Computed values

At the PET-OMat-S (machine-learned potential) level, neutral tantalum on the niobium site in silver tantalum niobium oxide Ag2TaNbO6 [R-3, no. 148] (supercell size: 40 atoms, reference: pure elements) shows an E_form of -1.20 eV.
At the r²SCAN level, the hafnium titanium niobium nitride HfTiNbN3 [C2, no. 5] shows a volume of 10.7 Å^3/atom.